{"compound": "clean AlN(0001)-(2×2) surface with Al adatoms", "system": "reaction AsH3(g) → AsH2* + H* (dissociative adsorption; AsH2 goes to the Al rest atom and H to the Al adatom) at an adatom and the nearest rest atom (bare Al and bare Al), 1.00 nm² surface cell", "method": "transition-state theory on rev-vdW-DF2//r2SCAN+rVV10", "remark": "r2SCAN+rVV10 missed its lab check on barriers; one fragment hasn't reached its own site", "log10 of the reaction rate per free site (s⁻¹) from the gas phase at 1 Torr and 1100 °C": 4.3, "log10 of the reaction rate per free site (s⁻¹) from the gas phase at 1 Torr and 1350 °C": 4.1, "log10 of the reaction rate per free site (s⁻¹) from the gas phase at 1 Torr and 1600 °C": 4.0, "log10(k_f/s⁻¹) at 1100 °C starting from the adsorbed pre-reaction complex": 11.7, "log10(k_f/s⁻¹) at 1350 °C starting from the adsorbed pre-reaction complex": 11.9, "log10(k_f/s⁻¹) at 1600 °C starting from the adsorbed pre-reaction complex": 12.1}
{"compound": "Si (001) (2×1 phase, H-capped elsewhere)", "system": "band of the Si-H stretch of SiH bonded to three Si (one mode per cell) at the reacting site after the step BH3(g) → BH2* + H* (at neighbouring atoms of two dimers in one row (bare Si and bare Si)), 2.4 nm² supercell", "method": "rev-vdW-DF2", "remark": "not checked against measurements; the product may have lower forms", "per-cell infrared absorption intensity for light polarized normal to the surface [km/mol]": 10}
{"compound": "monoclinic HfO2", "system": "C_O–La_Hf center, q = +2, S = 1/2, 3-fold coordinated O site with a mean Hf–O distance of 2.08 Å, approximate C1 symmetry", "method": "PBEsol on HSE06 geometries", "integrated spin density summed over all C sites [electrons]": 0.55, "integrated spin density summed over all Hf sites [electrons]": 0.12, "integrated spin density summed over all La sites [electrons]": 0.02, "integrated spin density summed over all O sites [electrons]": 0.32}
{"compound": "Al3Ru2", "space_group": "I4/mmm", "system": "antisite mixing between the sublattices, S = 0.90, where S = 1 is full order and S = 0 a random alloy, magnetic moments started ferromagnetic", "method": "r2SCAN on PBEsol geometries", "remark": "this functional tends to overestimate metals' moments; relaxed without spin", "DOS at E_F [states/(eV atom)]": 0.29, "energy per atom relative to the perfect crystal [eV atom⁻¹]": 0.088}
{"compound": "CH3CH(CH3)OH* → CH3CH(CH2)OH* + H* on EtCp-precovered Rh(111) (1.9 EtCp/nm²)", "system": "1.57 nm² surface supercell", "method": "harmonic transition-state theory on rev-vdW-DF2", "remark": "this method missed its lab check on clean surfaces' barriers; may be too fast, as any rise to the separated fragments isn't counted", "log10 of the rate constant of the forward reaction in s⁻¹ at 200 °C": 5.6, "log10 of the rate constant of the forward reaction in s⁻¹ at 300 °C": 6.8, "log10 of the rate constant of the forward reaction in s⁻¹ at 400 °C": 7.6}
{"compound": "Ni3Si", "space_group": "Pm-3m", "system": "He at a vacancy trap on the Si sublattice, He adjacent to 12 Ni, incl. Si vacancy formation, μ_He from He(g), μ_Si from pure Si", "method": "PBEsol on rescaled r2SCAN geometries", "remark": "not checked against measurements", "solution energy without ZPE correction [eV]": 5.65, "energy of solution corrected for zero-point vibrations using r2SCAN frequencies [eV]": 5.73}
{"compound": "α-quartz SiO2(0001) with 9.7 geminal silanols per nm²", "system": "etch step (*O)SiF3 + HF(g) + NH3(g) → *OH + NH3(g) + SiF4(g) (HF breaking the last Si-O back bond, with NH3 as the proton's relay; once the site has reacted with 1 HF), 1.44 nm² cell", "method": "RPBE//r2SCAN+rVV10", "remark": "not checked against measurements; a proton is already shared or passed in the adsorbed state", "total adsorption energy of both molecules before reaction, negative if bound [eV]": -0.67}
{"compound": "zincblende AlP", "system": "point defect Au_i", "method": "DFT (r2SCAN)", "remark": "this charge state isn't settled", "nearest-neighbor Au-Al distance (charge state 0) [angstrom]": 2.43}